Calculated properties

cubic HfCu$_2$In (space group Fm-3m) by LDA → density of states N(E) averaged over approximately E$_F$ ± 0.2 eV 0.312 states/eV per atom, average Fermi velocity 7.481 10⁵ m/s, shear modulus (VRH average) 58.91 GPa, Hill-averaged Young's modulus 156.4 GPa, elastic stiffness constant C$_{11}$ 196.2 GPa, elastic stiffness constant C$_{12}$ 128.4 GPa